Computed values

Sn3O4 [P21/c], Se substituting for Sn (6-fold site), 1 in 12 by HSE (remark: doubtful: it includes the strain energy of another functional's geometry) => substitution energy E_sub 5.24 eV
monoclinic iron chromium telluride FeCr2Te4 [C2/m], Sb-on-Te substitution (5-fold site), 1 out of 16 by GGA-PBEsol => substitution energy E_sub 0.29 eV
hexagonal Ca-Cu-Bi compound CaCuBi [P6_3mc], Sn-on-Bi substitution, 1 out of 8 by HSE (remark: doubtful: it includes the strain energy of another functional's geometry) => substitution energy E_sub 0.38 eV
monoclinic calcium aluminum tantalum oxide Ca2AlTaO6 [P2_1/c], F-on-O substitution (site 1 of 3), 1 out of 24 by SevenNet-l3i5 (machine-learned potential) => substitution energy E_sub 0.15 eV
rhombohedral barium palladium copper phosphide Ba2Pd6CuP [R-3m], Zn-on-Cu substitution, 1 out of 4 by PET-OMat-S (machine-learned potential) => substitution energy E_sub -0.74 eV
tetragonal Y8Ge5Te [I-4], Sb-on-Ge substitution (site 1 of 2), 1 out of 10 by TM (remark: doubtful: it includes the strain energy of another functional's geometry) => substitution energy E_sub -0.25 eV
orthorhombic ytterbium silver selenide YbAgSe2 [P2_12_12_1], Pb-on-Ag substitution, 1 out of 8 by SevenNet-0 (machine-learned potential) => substitution energy E_sub -1.14 eV
rhombohedral zinc indium sulfide Zn2In2S5 [R3m], Se-on-S substitution (next to 1 Zn), 1 out of 20 by rVV10 => substitution energy E_sub 0.51 eV